* α-oxygen (O), at a pressure of 3 GPa: PBEsol+D3(BJ) volume 13.3 Å³ per atom
* Na3InI5Cl (P1, no. 1): r2SCAN meta-GGA volume 36.0 Å³ per atom
* thallium(I) iodate (R3m, no. 160): SCAN+rVV10 volume 17.5 Å³ per atom
* Al2Ir (C2/m), on the lattice of Al2Cu: DFT-LDA theoretical band gap 0.00 eV
* InAl4PAs4 (R3m, no. 160): r2SCAN meta-GGA lowest optical phonon at the zone centre (negative if imaginary) 43.30 cm⁻¹, mean lattice thermal conductivity at 300 K 25.52 W/(m K), lattice thermal conductivity across the c axis at 300 K 32.82 W/(m K), mean lattice thermal conductivity at 300 K with a single isotope of each element 25.54 W/(m K)
* Y2PdAg (P4/mmm, no. 123), (110) in-plane biaxial strain of +2%: PBEsol+DMFT largest lasting moment of a d shell in the paramagnet 0.010 μB, largest instantaneous moment of a d shell 0.745 μB, mass enhancement of the quasiparticles 1.004
* Na2PbI4 (Cmmm, no. 65), (001) in-plane biaxial strain of -2.4%: DD-RSH-CAM theoretical smallest direct gap 4.483 eV
* ZrMoSe4 (C2/m, no. 12): HSE06 hybrid DFT (remark: doubtful: it includes the strain energy of another functional's geometry) energy of formation -0.95 eV per atom
* Zr2NiAu (P4mm, no. 99): WC (remark: doubtful: it includes the strain energy of another functional's geometry) energy of formation -0.39 eV per atom
* MgSiN2 (Cm): RPA@r²SCAN energy of formation -1.17 eV per atom
* ScAlN2 (P-4m2), +2% biaxial strain in the (001) plane: HSE06 hybrid DFT theoretical band gap 3.28 eV
* AcScTeO6 (P312, no. 149), -2% [0001] uniaxial strain: HSE06+BSE refractive index at 589 nm with excitons 2.018